Computed values

Within r²SCAN, Ti<sub>2</sub>Hf<sub>2</sub>N<sub>3</sub> (space group I4/mmm) is found to have a calculated density of 9.664 g/cc, an average distance from each atom to its closest neighbor of 2.138 Å, a lattice parameter a of 4.428 Å, a length of lattice vector c of 8.670 Å and an avg. NN distance at the Ti site (4 neighbors) of 2.191 Å.